Simulation summary

| Compound | Space group | Case | Method | Remark | Result |
|---|---|---|---|---|---|
| (0001) surface of β-Si$_3$N$_4$ with NH$_2$ and NH coverages of 6.0 and 6.0 nm⁻² | - | surface N atom (bonded to 2 H and Si, and to C of the adsorbate; donating 2 H bonds to N; 0.1 Å below the adsorbate-free surface's top heavy atom) beside intact adsorbed hexafluoroacetylacetone (enol), surface coverage 0.67 nm⁻² | r2SCAN on r2SCAN+rVV10 geometries | at best metastable, as a reacted form is lower | Bader charge of N (ground state) -1.44 e; Bader charge of N (with the core hole, counting its charge) -1.37 e |
| wurtzite AlN | P6$_3$mc | Ge incorporated on the Al sublattice (Ge$_{\mathrm{Al}}$), q = -1 | r²SCAN | - | Bader charge of N (one atom 4.9 Å from the defect's centre) -2.41 e |
| α-cristobalite SiO$_2$(101) slab with single (Q3) silanols at a coverage of 4.9 nm⁻² | - | N atom (in C10H26HfN3; bonded to 2 C and Hf; one of 2 alike) of the adsorbed product of the step O-Hf(NEt2)3* → O-Hf(NHEt)(NEt2)2* + CH2=CH2 (earlier: Hf(NEt2)4 binds at O-H and loses NEt2 as HNEt2), surface coverage 0.61 nm⁻² | r2SCAN on r2SCAN+rVV10 geometries | the product may have lower forms | Bader charge of N (ground state) -1.30 e; Bader charge of N (with the core hole, counting its charge) -1.20 e; adsorbate's gain of Bader electrons with the core hole (which overstates the charge transfer) 0.12; range of the initial-state N 1s shifts over the like atoms (highest less lowest) 0.12 eV |
| wurtzite GaN | P6$_3$mc | Mg incorporated on the Ga sublattice neighboring O incorporated on the N sublattice (Mg$_{\mathrm{Ga}}$–O$_{\mathrm{N}}$), q = 0 | r²SCAN | - | Bader charge of N (mean over 2 atoms 4.0 Å from the defect's centre) -1.61 e; Bader charge of Ga (mean over 2 atoms 4.1 Å from the defect's centre) 1.61 e |
| pristine molybdenum (110) substrate | - | N atom (in C2H6N; bonded to 2 C, and to 2 Mo of the surface; one of 2 alike) of reacted Sn(NMe2)4 (split into C4H12N2Sn (on Mo) and 2 × C2H6N (on Mo)), surface coverage 0.89 nm⁻² | r2SCAN on r2SCAN+rVV10 geometries | other products may be lower | Bader charge of N (ground state) -1.23 e; Bader charge of N (with the core hole, counting its charge) -1.20 e; adsorbate's gain of Bader electrons with the core hole (which overstates the charge transfer) 0.65 |
| Ru(0001)-p(2×2)-O (θ = 1/4, hcp sites) | - | N atom (in C2H6N; bonded to 2 C, and to 2 Ru of the surface) of the adsorbed product of the step Ti(NMe2)4 → Ti(NMe2)3* + NMe2*, surface coverage 0.99 nm⁻² | r2SCAN on r2SCAN+rVV10 geometries | the product may have lower forms | Bader charge of N (ground state) -1.08 e; Bader charge of N (with the core hole, counting its charge) -1.12 e; adsorbate's gain of Bader electrons with the core hole (which overstates the charge transfer) 0.72 |